Cu2CrBr6 (R-3) by rVV10 -> magnetic moment 0.44 μB per atom
Ir2MnGa (P4/mmm), on the lattice of Ir2ZnGa by hybrid DFT (HSE06) -> magnetic moment 1.12 μB per atom
LaCo2Ga2B (P4/mmm) by SCAN+rVV10 -> magnetic moment 0.29 μB per atom
HfTaMn2 (P4/mmm) by optB88-vdW -> magnetic moment 0.00 μB per atom
MnFe3Au2C2 (Pm) by rev-vdW-DF2 -> magnetic moment 0.95 μB per atom
MgCo4Te2Se3 (P1) by AM05 -> magnetic moment 0.18 μB per atom
Rb2MnGeS4 (I-42m), on the lattice of Rb2MnSnS4 by DFT (r2SCAN) -> magnetic moment 0.00 μB per atom
Co7Al2 (P-3m1) by DFT-LDA -> magnetic moment 1.02 μB per atom
InCdVBr6 (P312) by DFT (PBEsol) -> magnetic moment 0.22 μB per atom
D03 Fe3Ga (Fm-3m), +4.5% shear, axes [001] and [110] by DFT (r2SCAN) -> magnetic moment 1.91 μB per atom
Co2Ni4In2BC (I4/mmm), in the unit cell of Ir2Ni4In2BC by optB86b-vdW -> magnetic moment 0.18 μB per atom
Ni2CuGa (P4/mmm), in the unit cell of Pt2CuGa by r2SCAN+rVV10 -> magnetic moment 0.00 μB per atom